HSE06 gives a Ge vacancy near the interface of pseudomorphic Si0.75Ge0.25 on Si(001) (2.1 Å into the Si0.75Ge0.25 from interface 1, at a site bonded to 4 Si) (remark: one site in one model; one charge is only metastable; a nearby site is lower; a lower state of another sort isn't counted; this method missed its lab check) a position of the vertical +1 → 0 level above the top of the valence band of Si0.75Ge0.25 of 0.04 eV, an E_relax after vertical transition (+1 → 0) of 0.20 eV and a configuration coordinate displacement ΔQ for the +1/0 transition of 5.0 amu^½ Å. HSE06 predicts that an extra hydrogen atom in an interstitial position near the boundary between HfO2/SiO2 and the (001) face of Si0.75Ge0.25 strained to match silicon (6.6 Å inside Si0.75Ge0.25 from interface 4, where its bottom (001) surface meets SiO2, bonds to 2 Si in charge state +1 and to 1 Si in charge state -1) (remark: one site in one model; a metastable level; this method missed its lab check; includes rebonding) has a position of the vertical -1 → 0 level above the top of the valence band of Si0.75Ge0.25 of 0.13 eV, an E_relax after vertical transition (-1 → 0) of 0.18 eV and a configuration coordinate displacement ΔQ for the 0/-1 transition of 6.4 amu^½ Å. HSE06 gives V_Ge near the SiO2/Si0.75Ge0.25(001) interface with Si0.75Ge0.25 coherently strained to Si (distance into Si0.75Ge0.25 from interface 1: 2.1 Å, first coordination shell of 1 Ge and 3 Si) (remark: one site in one model; a metastable level; a lower state of another sort isn't counted; this method missed its lab check) a position of the vertical -1 → -2 level above the top of the valence band of Si0.75Ge0.25 of 1.05 eV, an E_relax after vertical transition (-1 → -2) of 0.29 eV, a position of the vertical -2 → -1 level above the top of the valence band of Si0.75Ge0.25 of 0.44 eV, an E_relax after vertical transition (-2 → -1) of 0.31 eV and a configuration coordinate displacement ΔQ for the -1/-2 transition of 2.7 amu^½ Å.